DFT results

nitrogen vacancy near the Si3N4/Si(111) interface, 1.2 Å into the amorphous Si3N4 from interface 1, at a site bonded to 3 Si by hybrid DFT (HSE06) (remark: one site in one model; this method missed its lab check) → one third of the trace of the 29Si hyperfine tensor A, atom with the most spin, charge state 0 -678.7 MHz
Si vacancy near the Si2N2O/Si(001) interface, 3.5 Å into the Si from interface 1, at a site bonded to 4 Si by hybrid DFT (HSE06) (remark: one site in one model; a broken-symmetry spin state; this method missed its lab check) → one third of the trace of the 29Si hyperfine tensor A, atom with the most spin, charge state +1 -216.9 MHz
near-interface V_C at SiO2/4H-SiC(11-20), 6.9 Å into the 4H-SiC from interface 1, at a site bonded to 4 Si by hybrid DFT (HSE06) (remark: one site in one model; this method missed its lab check) → one third of the trace of the 29Si hyperfine tensor A, atom with the most spin, charge state +1 -118.4 MHz
vacant Si site near the interface between a SiO2 overlayer and Si0.75Ge0.25(110) constrained to the in-plane lattice of Si, 0.8 Å into the Si0.75Ge0.25 from interface 1, at a site bonded to 1 O + 3 Si by hybrid DFT (HSE06) (remark: one site in one model; this method missed its lab check) → one third of the trace of the 29Si hyperfine tensor A, atom with the most spin, charge state +1 -250.1 MHz
normal near-interfacial Si-Si bond (N added) in SiO2-on-Si(001) model 2, 1.9 Å into the Si from interface 1 by hybrid DFT (HSE06) (remark: one site in one model; this method missed its lab check) → one third of the trace of the 29Si hyperfine tensor A, atom with the most spin, charge state 0 -354.6 MHz
S on Si's site near the interface of pseudomorphic Si0.75Ge0.25 on Si(001), 2.1 Å into the Si from interface 1, at a site bonded to 4 Si by hybrid DFT (HSE06) (remark: one site in one model; this method missed its lab check) → one third of the trace of the 29Si hyperfine tensor A, atom with the most spin, charge state +1 -184.4 MHz